{"formula": "B1 LaTe", "xc": "r2SCAN", "magnetic moment [μB/atom]": 0.00}